Relaxed structures from a DFT study of Mg on Si's site next to interstitial O in SiC (P63mc)

They can include metastable forms and reference structures, such as a clean host or a free molecule. Learned potentials proposed many of the starting structures, and made any amorphous part.

A periodic cell (C200MgOSi199, charge -1, net moment 1 μB), relaxed in DD-r2SCAN (15.1% exact exchange):
401
Lattice="15.3472 0 0 -7.6736 13.2911 0 0 0 20.0951" pbc="T T T"
Si 9.209 0.003 0
Si 12.276 0.003 0
Si -1.537 2.661 -0.002
Si 7.675 2.661 -0.002
Si 10.743 2.659 0
Si 9.208 5.316 0.001
Si 12.277 5.316 0.001
Si -1.536 7.973 -0.001
Si 1.534 7.975 -0.001
Si 4.604 7.975 -0.001
Si 7.673 7.973 -0.001
Si 10.743 7.972 0
Si 3.069 10.635 0.001
C -0.005 0.007 1.873
C 3.069 0.011 1.868
C 6.143 0.007 1.873
C 9.21 0.005 1.882
C 12.275 0.005 1.882
C -1.537 2.664 1.881
C 1.527 2.671 1.865
C 4.611 2.671 1.865
C 7.675 2.664 1.881
C 10.743 2.662 1.884
C -3.071 5.32 1.885
C -0.004 5.323 1.879
C 3.069 5.325 1.875
C 6.141 5.323 1.879
C 9.209 5.32 1.885
C -4.605 7.975 1.882
C -1.536 7.977 1.881
C 1.534 7.979 1.883
C 4.604 7.979 1.883
C 7.674 7.977 1.881
C -6.141 10.635 1.874
C -3.069 10.635 1.874
C 0.002 10.637 1.879
C 3.069 10.636 1.884
C 6.136 10.637 1.879
Si -0.001 1.779 2.504
Si 3.069 1.797 2.476
Si 6.139 1.779 2.504
Si 9.208 1.776 2.513
Si 12.277 1.776 2.513
Si -1.535 4.435 2.513
Si 1.533 4.441 2.502
Si 4.605 4.441 2.502
Si 7.673 4.435 2.513
Si 10.743 4.433 2.515
Si -3.07 7.092 2.513
Si -0.001 7.094 2.511
Si 3.069 7.095 2.511
Si 6.139 7.094 2.511
Si 9.208 7.092 2.513
Si -4.605 9.749 2.499
Si -1.531 9.75 2.501
Si 7.669 9.75 2.501
Si 1.534 9.751 2.512
Si 4.603 9.751 2.512
Si -6.143 12.412 2.49
Si -3.066 12.412 2.49
Si 0.001 12.409 2.507
Si 3.069 12.409 2.513
Si 6.136 12.409 2.507
C 3.069 1.824 4.34
C 0 1.781 4.391
C 6.138 1.781 4.391
C 9.207 1.777 4.402
C 12.278 1.777 4.402
C -1.535 4.437 4.402
C 7.673 4.437 4.402
C 10.743 4.435 4.404
C 1.531 4.452 4.386
C 4.606 4.452 4.386
C -3.071 7.095 4.404
C -0.002 7.099 4.4
C 3.069 7.101 4.399
C 6.14 7.099 4.4
C 9.208 7.095 4.404
C -4.605 9.75 4.385
C -1.527 9.75 4.386
C 7.665 9.75 4.386
C 1.534 9.754 4.402
C 4.604 9.754 4.402
C -6.141 12.417 4.369
C -3.069 12.417 4.369
C 0.003 12.409 4.392
C 3.069 12.41 4.4
C 6.135 12.409 4.392
Si 3.069 0.066 4.932
Si -0.003 0.005 5.01
Si 6.141 0.005 5.01
Si 9.207 0.004 5.023
Si 12.278 0.004 5.023
Si -1.533 2.663 5.025
Si 1.534 2.683 5.003
Si 4.603 2.683 5.003
Si 7.67 2.663 5.025
Si 10.743 2.661 5.026
Si -3.069 5.321 5.026
Si -0.001 5.328 5.021
Si 3.069 5.329 5.018
Si 6.139 5.328 5.021
Si 9.207 5.321 5.026
Si -4.605 7.981 5.025
Si -1.535 7.982 5.023
Si 1.534 7.983 5.024
Si 4.604 7.983 5.024
Si 7.673 7.982 5.023
Si -3.058 10.636 4.979
Si 0 10.641 5.023
Si 3.069 10.64 5.025
Si 6.137 10.641 5.023
Si 9.196 10.636 4.979
C 3.069 0.11 6.758
C 9.208 0.003 6.904
C 12.277 0.003 6.904
C -1.533 2.662 6.907
C 1.531 2.695 6.871
C 4.607 2.695 6.871
C 7.671 2.662 6.907
C 10.743 2.661 6.908
C -3.07 5.321 6.909
C -0.004 5.333 6.902
C 3.069 5.333 6.899
C 6.142 5.333 6.902
C 9.208 5.321 6.909
C -4.605 7.982 6.915
C -1.54 7.988 6.907
C 1.533 7.984 6.907
C 4.605 7.984 6.907
C 7.678 7.988 6.907
C -6.137 10.64 6.866
C -3.073 10.64 6.866
C -0.008 10.639 6.909
C 3.069 10.638 6.908
C 6.146 10.639 6.909
C -1.529 13.289 6.882
C 7.666 13.289 6.882
Si -4.605 11.621 7.199
Si 1.509 0.928 7.514
Si 4.629 0.928 7.514
Si 7.67 0.886 7.541
Si 10.743 0.886 7.538
Si 13.815 0.886 7.541
Si 9.206 3.545 7.538
Si 12.279 3.545 7.538
Si 0.001 3.559 7.535
Si 3.069 3.555 7.523
Si 6.136 3.559 7.535
Si -1.536 6.211 7.538
Si 1.534 6.211 7.535
Si 4.604 6.211 7.535
Si 7.673 6.211 7.538
Si 10.743 6.204 7.541
Si -3.075 8.873 7.542
Si -0.002 8.868 7.538
Si 3.069 8.866 7.537
Si 6.14 8.868 7.538
Si 9.212 8.873 7.542
Si -1.55 11.531 7.535
Si 1.531 11.524 7.537
Si 4.607 11.524 7.537
Si 7.688 11.531 7.535
O -4.605 12.047 8.766
C 1.352 1.006 9.325
C 4.786 1.006 9.325
C 7.706 0.876 9.428
C 10.742 0.882 9.427
C 13.779 0.876 9.428
C 9.21 3.541 9.426
C 12.275 3.541 9.426
C -0.021 3.585 9.423
C 3.069 3.551 9.413
C 6.158 3.585 9.423
C -1.534 6.197 9.427
C 1.534 6.208 9.425
C 4.603 6.208 9.425
C 7.672 6.197 9.427
C 10.743 6.193 9.43
C -3.043 8.81 9.439
C 9.181 8.81 9.439
C 0.002 8.859 9.43
C 3.069 8.861 9.427
C 6.135 8.859 9.43
C -1.55 11.512 9.434
C 1.535 11.516 9.428
C 4.603 11.516 9.428
C 7.687 11.512 9.434
C -4.605 11.148 9.772
Si 0.006 0.028 10.029
Si 6.132 0.028 10.029
Si 9.216 0 10.049
Si 12.269 0 10.049
Si -1.532 2.655 10.04
Si 1.506 2.666 10.018
Si 4.632 2.666 10.018
Si 7.67 2.655 10.04
Si 10.743 2.653 10.045
Si -0.003 5.323 10.048
Si 3.069 5.31 10.041
Si 6.141 5.323 10.048
Si 9.205 5.309 10.048
Si 12.28 5.309 10.048
Si 1.538 7.973 10.049
Si 4.6 7.973 10.049
Si 3.069 10.63 10.049
Mg 3.069 0.179 10.07
Si -1.516 7.946 10.056
Si 7.653 7.946 10.056
Si 10.743 7.956 10.058
Si 0.002 10.633 10.053
Si 6.136 10.633 10.053
Si -2.957 10.523 10.178
Si 9.095 10.523 10.178
C 1.537 2.646 11.924
C 4.601 2.646 11.924
C 7.671 2.65 11.93
C 10.743 2.652 11.931
C 13.814 2.65 11.93
C 0.004 5.309 11.934
C 3.069 5.309 11.929
C 6.134 5.309 11.934
C 9.206 5.308 11.934
C 12.279 5.308 11.934
C -1.524 7.959 11.945
C 1.536 7.969 11.936
C 4.601 7.969 11.935
C 7.662 7.959 11.945
C 10.743 7.962 11.944
C 0.003 10.623 11.942
C 3.069 10.628 11.934
C 6.135 10.623 11.942
C -1.539 13.28 11.931
C 1.536 13.283 11.935
C 4.602 13.283 11.935
C 7.677 13.28 11.931
C -3.032 10.588 12.028
C 9.17 10.588 12.028
C -4.605 13.254 12.122
Si 3.069 1.739 12.576
Si 0.008 1.76 12.554
Si 6.13 1.76 12.554
Si 9.205 1.766 12.557
Si 12.28 1.766 12.557
Si -1.531 4.42 12.557
Si 1.538 4.411 12.553
Si 4.6 4.411 12.553
Si 7.668 4.42 12.557
Si 10.743 4.422 12.559
Si -3.065 7.077 12.567
Si 0.007 7.074 12.567
Si 3.069 7.078 12.559
Si 6.131 7.074 12.567
Si 9.203 7.077 12.567
Si -4.605 9.725 12.602
Si -1.508 9.72 12.612
Si 1.538 9.741 12.563
Si 4.6 9.741 12.563
Si 7.646 9.72 12.612
Si -6.134 12.396 12.596
Si -3.075 12.396 12.596
Si -0.006 12.403 12.559
Si 3.069 12.401 12.563
Si 6.144 12.403 12.559
C 9.208 1.767 14.45
C 12.277 1.767 14.45
C 1.534 4.424 14.449
C 4.603 4.424 14.449
C 0.001 1.764 14.453
C 3.069 1.781 14.475
C 6.137 1.764 14.453
C -1.534 4.424 14.45
C 7.672 4.424 14.45
C 10.743 4.425 14.451
C -3.068 7.082 14.459
C 0.004 7.079 14.457
C 3.069 7.082 14.452
C 6.134 7.079 14.457
C 9.206 7.082 14.459
C -4.605 9.736 14.483
C -1.518 9.728 14.488
C 1.538 9.74 14.455
C 4.6 9.74 14.455
C 7.655 9.728 14.488
C -6.16 12.385 14.491
C -3.049 12.385 14.491
C 0.003 12.397 14.455
C 3.069 12.399 14.454
C 6.135 12.397 14.455
Si 1.536 2.653 15.074
Si 4.602 2.653 15.074
Si 7.67 2.65 15.068
Si 10.743 2.652 15.068
Si 13.815 2.65 15.068
Si 0.003 5.307 15.07
Si 3.069 5.308 15.067
Si 6.135 5.307 15.07
Si 9.206 5.308 15.071
Si 12.279 5.308 15.071
Si -1.529 7.96 15.086
Si 1.537 7.968 15.073
Si 4.601 7.968 15.073
Si 7.666 7.96 15.086
Si 10.743 7.965 15.084
Si -3.06 10.623 15.093
Si 0.008 10.628 15.084
Si 3.069 10.629 15.074
Si 6.13 10.628 15.084
Si 9.198 10.623 15.093
Si -4.605 13.281 15.063
Si -1.531 13.283 15.082
Si 1.534 13.286 15.07
Si 4.604 13.286 15.07
Si 7.669 13.283 15.082
C 6.144 -0.001 16.965
C 15.341 -0.001 16.965
C 1.531 2.657 16.96
C 4.607 2.657 16.96
C 7.675 2.655 16.954
C 10.743 2.655 16.955
C 13.81 2.655 16.954
C -0.001 5.312 16.955
C 3.069 5.314 16.954
C 6.139 5.312 16.955
C 9.208 5.311 16.957
C 12.277 5.311 16.957
C -1.534 7.966 16.967
C 1.535 7.972 16.958
C 4.603 7.972 16.958
C 7.672 7.966 16.967
C 10.743 7.966 16.965
C -3.068 10.624 16.973
C 0.004 10.631 16.965
C 3.069 10.631 16.959
C 6.134 10.631 16.965
C 9.205 10.624 16.973
C -4.605 13.287 16.958
C 1.536 13.289 16.957
C 4.602 13.289 16.957
Si 1.534 0.883 17.581
Si 4.604 0.883 17.581
Si 7.675 0.886 17.585
Si 10.743 0.885 17.583
Si 13.81 0.886 17.585
Si -0.003 3.541 17.582
Si 3.069 3.541 17.58
Si 6.14 3.541 17.582
Si 9.208 3.54 17.582
Si 12.277 3.54 17.582
Si -1.535 6.196 17.586
Si 1.534 6.199 17.582
Si 4.604 6.199 17.582
Si 7.673 6.196 17.586
Si 10.743 6.196 17.587
Si -3.07 8.854 17.591
Si 0.001 8.857 17.587
Si 3.069 8.859 17.585
Si 6.137 8.857 17.587
Si 9.207 8.854 17.591
Si -4.605 11.517 17.586
Si -1.533 11.517 17.588
Si 1.536 11.519 17.587
Si 4.602 11.519 17.587
Si 7.671 11.517 17.588
C 1.532 0.888 19.469
C 4.605 0.888 19.469
C 7.677 0.889 19.474
C 10.743 0.888 19.473
C 13.808 0.889 19.474
C -0.005 3.547 19.47
C 3.069 3.547 19.469
C 6.143 3.547 19.47
C 9.209 3.545 19.473
C 12.276 3.545 19.473
C -1.537 6.201 19.475
C 1.533 6.204 19.472
C 4.605 6.204 19.472
C 7.675 6.201 19.475
C 10.743 6.2 19.476
C -3.07 8.857 19.478
C 0 8.861 19.476
C 3.069 8.862 19.475
C 6.138 8.861 19.476
C 9.208 8.857 19.478
C -4.605 11.519 19.474
C -1.533 11.52 19.476
C 1.536 11.521 19.476
C 4.602 11.521 19.476
C 7.671 11.52 19.476
Si -0.003 0.004 20.088
Si 3.069 0.004 20.085
Si 6.141 0.004 20.088
Si 1.53 2.663 20.083
Si 4.608 2.663 20.083
Si -0.002 5.318 20.093
Si 3.069 5.318 20.089
Si 6.14 5.318 20.093
Si -6.14 10.633 20.089
Si -3.07 10.633 20.089
Si 0.001 10.634 20.093
Si 6.137 10.634 20.093

A periodic cell (C200MgOSi199, charge -2), relaxed in DD-r2SCAN (15.1% exact exchange):
401
Lattice="15.3472 0 0 -7.6736 13.2911 0 0 0 20.0951" pbc="T T T"
Si 0 0.001 -0.001
Si 9.207 0.001 0
Si 12.277 0.001 0.002
Si -1.534 2.661 0.002
Si 1.534 2.66 -0.002
Si 10.743 2.66 -0.001
Si -3.069 5.318 0.001
Si -0.001 5.318 0.001
Si 3.067 5.318 0
Si -1.535 7.975 0
Si 1.533 7.975 0.003
Si 4.602 7.975 0.002
Si -0.001 10.633 0.002
Si 3.068 10.633 0.003
Si 6.138 10.632 0.001
C 3.061 0.001 1.871
C 6.133 0.001 1.877
C 9.205 0.003 1.881
C 12.275 0.002 1.882
C 15.343 0.002 1.88
C -1.536 2.661 1.883
C 1.53 2.661 1.88
C 4.598 2.661 1.875
C 7.671 2.662 1.875
C 10.742 2.661 1.881
C -3.07 5.319 1.884
C -0.003 5.319 1.884
C 3.065 5.32 1.882
C 6.133 5.321 1.875
C 9.208 5.32 1.876
C -4.605 7.976 1.879
C -1.537 7.977 1.884
C 1.531 7.978 1.886
C 4.599 7.979 1.883
C 7.671 7.977 1.878
C -3.073 10.629 1.874
C -0.003 10.635 1.884
C 3.065 10.636 1.885
C 6.135 10.634 1.883
C 9.205 10.633 1.878
Si -0.003 1.774 2.512
Si 3.064 1.773 2.506
Si 6.134 1.778 2.504
Si 9.205 1.777 2.511
Si 12.276 1.774 2.513
Si -1.537 4.433 2.516
Si 1.532 4.433 2.514
Si 4.6 4.433 2.51
Si 7.67 4.437 2.504
Si 10.741 4.432 2.514
Si -3.072 7.09 2.515
Si -0.003 7.091 2.516
Si 3.066 7.092 2.516
Si 6.135 7.093 2.509
Si 9.205 7.091 2.508
Si -4.608 9.747 2.509
Si 7.67 9.747 2.511
Si -1.538 9.75 2.515
Si 1.53 9.751 2.518
Si 4.599 9.751 2.516
Si -6.144 12.405 2.507
Si -3.082 12.402 2.495
Si -0.003 12.409 2.512
Si 3.065 12.41 2.515
Si 6.135 12.406 2.512
C -0.005 1.773 4.399
C 3.059 1.771 4.389
C 6.131 1.779 4.382
C 9.204 1.782 4.392
C 12.278 1.773 4.396
C -1.538 4.433 4.404
C 1.53 4.433 4.402
C 4.597 4.435 4.394
C 7.667 4.448 4.378
C 10.74 4.433 4.4
C -3.073 7.092 4.403
C -0.004 7.093 4.404
C 3.063 7.094 4.403
C 6.131 7.1 4.392
C 9.204 7.096 4.39
C -4.612 9.746 4.395
C 7.666 9.749 4.397
C -1.539 9.753 4.404
C 1.528 9.755 4.407
C 4.595 9.755 4.403
C -6.151 12.403 4.392
C -3.097 12.396 4.367
C -0.008 12.413 4.396
C 3.063 12.413 4.401
C 6.133 12.406 4.398
Si 9.204 0.015 5.029
Si 12.275 0.003 5.026
Si 15.34 0 5.021
Si 1.53 2.658 5.024
Si 4.595 2.658 5.017
Si 7.668 2.682 5.015
Si 10.741 2.657 5.027
Si 13.809 2.659 5.027
Si -0.004 5.319 5.028
Si 3.067 5.319 5.028
Si 6.134 5.327 5.017
Si 9.201 5.324 5.018
Si 12.271 5.318 5.03
Si -1.54 7.98 5.029
Si 1.53 7.982 5.029
Si 4.599 7.982 5.026
Si 7.668 7.977 5.022
Si 10.735 7.976 5.023
Si -3.082 10.635 5.02
Si -0.007 10.647 5.033
Si 3.062 10.645 5.033
Si 6.133 10.636 5.024
Si 9.201 10.633 5.02
Si -4.619 13.289 5.014
Si -1.572 13.288 4.981
C -1.616 13.272 6.821
C 9.195 0.028 6.909
C 12.28 0 6.904
C -1.534 2.66 6.907
C 1.527 2.659 6.903
C 4.583 2.656 6.882
C 7.667 2.694 6.87
C 10.755 2.651 6.897
C -3.072 5.32 6.91
C -0.003 5.322 6.908
C 3.064 5.323 6.908
C 6.129 5.338 6.881
C 9.203 5.332 6.882
C -1.538 7.983 6.91
C 1.528 7.986 6.911
C 4.594 7.988 6.905
C 7.667 7.978 6.902
C 10.737 7.976 6.902
C -3.085 10.63 6.899
C 6.134 10.634 6.906
C 9.198 10.63 6.902
C -0.007 10.652 6.92
C 3.057 10.652 6.916
C -4.632 13.285 6.891
C 7.666 13.288 6.9
Si 7.567 0.896 7.417
Si 1.523 0.885 7.533
Si 4.574 0.889 7.519
Si 13.815 0.887 7.537
Si -0.002 3.547 7.538
Si 3.065 3.545 7.541
Si 12.276 3.544 7.546
Si 6.108 3.564 7.543
Si 9.226 3.558 7.544
Si -1.539 6.208 7.539
Si 1.532 6.21 7.539
Si 4.602 6.212 7.541
Si 7.668 6.197 7.53
Si 10.732 6.203 7.542
Si -3.081 8.863 7.536
Si -0.006 8.877 7.543
Si 3.063 8.877 7.539
Si 6.135 8.861 7.536
Si 9.201 8.858 7.535
Si -4.617 11.518 7.532
Si -1.558 11.533 7.537
Si 4.604 11.525 7.54
Si 7.669 11.518 7.535
Si 10.748 0.89 7.553
Si 1.521 11.562 7.552
C 7.269 0.794 9.142
C 5.93 3.68 9.338
C 9.394 3.65 9.341
C 1.516 0.886 9.422
C 4.504 0.876 9.406
C 10.913 0.877 9.441
C 13.869 0.889 9.427
C 3.023 3.547 9.426
C 12.327 3.548 9.432
C 0.003 3.553 9.426
C -1.529 6.213 9.427
C 1.529 6.216 9.427
C 7.671 6.199 9.418
C 10.759 6.236 9.428
C 4.576 6.257 9.427
C -3.081 8.849 9.425
C 0 8.879 9.43
C 3.062 8.879 9.429
C 6.141 8.86 9.427
C 9.203 8.856 9.425
C -4.624 11.507 9.424
C -1.595 11.464 9.427
C 4.625 11.513 9.434
C 7.675 11.514 9.427
C 1.549 11.54 9.45
O 8.476 1.064 9.809
Si -1.514 2.663 10.048
Si 1.523 2.661 10.044
Si 4.591 2.676 10.015
Mg 7.631 2.747 10.018
Si 10.765 2.682 10.029
Si -3.067 5.321 10.04
Si 0.001 5.323 10.044
Si 3.067 5.321 10.039
Si 6.104 5.325 10.024
Si 9.233 5.304 10.023
Si -4.604 7.974 10.046
Si -1.537 7.983 10.044
Si 1.531 7.986 10.047
Si 4.595 7.992 10.049
Si 7.673 7.957 10.042
Si -3.097 10.604 10.047
Si 9.202 10.622 10.046
Si -1.669 13.248 10.023
Si -7.655 13.286 10.049
Si -4.644 13.286 10.04
Si 3.086 10.628 10.059
Si 6.15 10.621 10.051
Si -0.019 10.66 10.05
Si 4.703 13.286 10.06
Si 1.844 13.212 10.185
C -1.523 2.653 11.936
C 1.536 2.654 11.933
C 4.606 2.652 11.922
C 10.754 2.651 11.932
C -3.065 5.315 11.931
C 0.003 5.317 11.931
C 3.072 5.315 11.93
C 6.141 5.313 11.928
C 9.212 5.311 11.929
C -4.603 7.973 11.935
C -1.532 7.976 11.931
C 1.539 7.976 11.933
C 4.61 7.973 11.936
C 7.677 7.967 11.932
C -6.136 10.626 11.935
C -3.074 10.625 11.936
C 0.006 10.632 11.935
C 3.09 10.623 11.948
C 6.151 10.625 11.94
C -7.657 13.284 11.938
C -4.602 13.284 11.932
C -1.522 13.286 11.918
C 1.618 13.249 12.022
C 4.642 13.277 11.953
C 7.68 2.651 12.118
Si 3.082 1.772 12.549
Si 4.615 4.42 12.547
Si 0.008 1.768 12.562
Si 6.162 1.781 12.559
Si 9.206 1.778 12.578
Si 12.283 1.77 12.56
Si -1.533 4.428 12.555
Si 1.54 4.428 12.554
Si 7.678 4.403 12.571
Si 10.739 4.422 12.552
Si -3.069 7.085 12.555
Si 0.003 7.089 12.556
Si 3.075 7.084 12.556
Si 6.144 7.072 12.554
Si 9.211 7.072 12.554
Si -4.603 9.74 12.563
Si -1.533 9.748 12.556
Si 1.543 9.747 12.561
Si 4.618 9.734 12.568
Si 7.681 9.734 12.56
Si -6.127 12.398 12.563
Si -3.056 12.404 12.554
Si 0.021 12.407 12.551
Si 3.124 12.38 12.623
Si 6.164 12.396 12.573
C 3.07 1.769 14.448
C 1.538 4.428 14.449
C 4.609 4.426 14.45
C 0.004 7.088 14.45
C -3.065 12.399 14.449
C 0.006 1.768 14.455
C 6.122 1.756 14.471
C 9.236 1.759 14.482
C 12.289 1.766 14.458
C -1.53 4.428 14.45
C 10.747 4.426 14.454
C 7.678 4.451 14.477
C -3.065 7.087 14.45
C 3.073 7.086 14.451
C 6.141 7.087 14.452
C 9.214 7.087 14.451
C -4.601 9.743 14.455
C -1.529 9.746 14.45
C 1.542 9.747 14.455
C 4.614 9.74 14.46
C 7.68 9.741 14.454
C -6.132 12.399 14.455
C 0.008 12.407 14.453
C 3.1 12.389 14.495
C 6.155 12.398 14.464
Si 7.677 2.655 15.046
Si 6.141 0 15.073
Si -1.529 2.655 15.07
Si 1.54 2.655 15.066
Si 4.607 2.651 15.071
Si 10.751 2.653 15.078
Si 0.004 5.314 15.067
Si 3.077 5.311 15.065
Si 6.144 5.315 15.073
Si 9.21 5.315 15.074
Si 12.278 5.312 15.067
Si -4.602 7.97 15.068
Si -1.532 7.974 15.067
Si 1.539 7.973 15.069
Si 4.611 7.968 15.071
Si 7.678 7.967 15.068
Si -6.134 10.628 15.071
Si -3.066 10.631 15.067
Si 0.005 10.637 15.068
Si 3.082 10.622 15.087
Si 6.148 10.626 15.076
Si -7.663 13.288 15.075
Si -4.597 13.29 15.066
Si 1.55 13.289 15.08
Si 4.623 13.289 15.087
C 0.005 -0.001 16.96
C 3.073 -0.001 16.954
C 12.287 0 16.969
C -1.53 2.658 16.958
C 1.537 2.658 16.954
C 4.602 2.659 16.959
C 7.676 2.656 16.951
C 10.752 2.659 16.965
C -3.065 5.316 16.956
C 0.002 5.316 16.954
C 3.07 5.316 16.954
C 6.137 5.317 16.961
C 9.215 5.317 16.962
C -4.601 7.972 16.955
C -1.532 7.974 16.954
C 1.537 7.973 16.956
C 4.605 7.972 16.958
C 7.676 7.972 16.956
C -6.137 10.63 16.957
C -3.066 10.631 16.954
C 0.003 10.631 16.956
C 3.073 10.626 16.969
C 6.143 10.63 16.961
C -1.531 13.285 16.961
C 1.54 13.284 16.966
Si 1.539 0.887 17.581
Si 4.608 0.886 17.581
Si 7.677 0.887 17.58
Si 10.747 0.886 17.587
Si 13.818 0.888 17.589
Si 0.003 3.544 17.582
Si 3.071 3.544 17.583
Si 6.142 3.541 17.579
Si 9.209 3.541 17.58
Si 12.281 3.545 17.586
Si -1.533 6.202 17.582
Si 1.537 6.201 17.582
Si 4.605 6.2 17.585
Si 7.675 6.199 17.582
Si 10.746 6.2 17.584
Si -3.068 8.859 17.58
Si 0.002 8.86 17.582
Si 3.072 8.856 17.589
Si 6.141 8.857 17.584
Si 9.21 8.857 17.581
Si -4.601 11.518 17.58
Si -1.532 11.517 17.584
Si 1.537 11.516 17.589
Si 4.608 11.517 17.589
Si 7.677 11.518 17.585
C 1.534 0.888 19.47
C 4.603 0.886 19.471
C 7.674 0.886 19.472
C 10.744 0.886 19.477
C 13.814 0.888 19.477
C 0 3.547 19.473
C 3.067 3.547 19.473
C 6.138 3.545 19.471
C 9.209 3.544 19.472
C 12.28 3.546 19.476
C -1.534 6.204 19.474
C 1.533 6.204 19.474
C 4.601 6.204 19.474
C 7.673 6.203 19.473
C 10.746 6.203 19.473
C -3.069 8.859 19.47
C 0 8.861 19.474
C 3.068 8.86 19.478
C 6.138 8.86 19.474
C 9.209 8.86 19.472
C -4.604 11.518 19.47
C -1.535 11.517 19.473
C 1.534 11.518 19.478
C 4.604 11.519 19.478
C 7.673 11.519 19.474
Si 3.068 0.001 20.088
Si 6.139 0 20.091
Si 4.603 2.66 20.09
Si 7.673 2.659 20.091
Si 6.137 5.317 20.091
Si 9.209 5.316 20.092
Si -4.603 7.974 20.093
Si 7.673 7.974 20.093
Si -6.139 10.632 20.092
Si -3.07 10.63 20.09
